Computed values

According to GGA-PBE, a two-dimensional structure of ZrSSe (constrained to the SnSSe lattice) has a lowest optical phonon at the zone centre (negative if imaginary) of 104.2 cm⁻¹.
At the GGA-PBEsol level, ScInAlN₃ in #107 shows a lowest optical phonon at the zone centre (negative if imaginary) of -93.97 cm⁻¹.
According to PBE+D3(BJ), β-InSe has a lowest optical phonon at the zone centre (negative if imaginary) of 10.52 cm⁻¹.
According to GGA-PBEsol, InGaTe₂ in #140 ((001) biaxial strain, ε = +2.4%) has a lowest optical phonon at the zone centre (negative if imaginary) of -31.11 cm⁻¹.
According to PBE+D3, NaSb in #123 (constrained to the NaBi lattice) has a lowest optical phonon at the zone centre (negative if imaginary) of 89.62 cm⁻¹.
According to PET-OMAD-S (machine-learned potential), In2Al2AsSb3 in Pmm2 (-1.6% biaxial strain in the (100) plane) has a lowest optical phonon at the zone centre (negative if imaginary) of 38.34 cm⁻¹.
At the rev-vdW-DF2 level, Ge₃C in #160 shows a lowest optical phonon at the zone centre (negative if imaginary) of 79.28 cm⁻¹.
At the DFT-LDA level, Cr₂SbBr₂I in #25 shows a lowest optical phonon at the zone centre (negative if imaginary) of 59.28 cm⁻¹.